α-quartz SiO2 (P3221), (As_Si–N_O) defect complex, charge -1, spin 1/2, about C1 symmetry, nucleus: O with 1 Si at 1.60 Å and 1 As at 1.95 Å, 1.95 Å from the atom with the most spin by DFT-HSE06 (remark: this charge is never the stable one) → isotropic ¹⁷O hyperfine coupling a -109 MHz, axial ¹⁷O hyperfine coupling b (A∥ = a + 2b) -39.5 MHz, net spin on the atom (in its Voronoi cell) 0.230 electrons, net s spin on the atom (in its PAW sphere) 0.013 electrons, net p spin on the atom (in its PAW sphere) 0.192 electrons
monoclinic HfO2 (P21/c), (C_O–C_O) defect complex, charge +1, spin 1/2, on the O site with 3 Hf at a mean 2.08 Å and the O site with 3 Hf at a mean 2.08 Å, about C1 symmetry, nucleus: O with 4 Hf at 2.15 to 2.26 Å, 2.98 Å from the atom with the most spin by DD-PBE0 on HSE06 geometries → isotropic ¹⁷O hyperfine coupling a -4.86 MHz, axial ¹⁷O hyperfine coupling b (A∥ = a + 2b) -2.96 MHz, quadrupole coupling eQVzz/h of ¹⁷O 0.48 MHz, net spin on the atom (in its Voronoi cell) 0.023 electrons
α-Al2O3 (R-3c), (N_O–V_O) defect complex, charge +2, spin 1/2, about C1 symmetry, nucleus: O with 4 Al at 1.87 to 1.96 Å, 2.57 Å from the atom with the most spin by DFT-HSE06 → isotropic ¹⁷O hyperfine coupling a -8.95 MHz, axial ¹⁷O hyperfine coupling b (A∥ = a + 2b) -5.40 MHz, quadrupole coupling eQVzz/h of ¹⁷O 2.50 MHz, field-gradient asymmetry η 0.58, net spin on the atom (in its Voronoi cell) 0.028 electrons, net s spin on the atom (in its PAW sphere) 0.001 electrons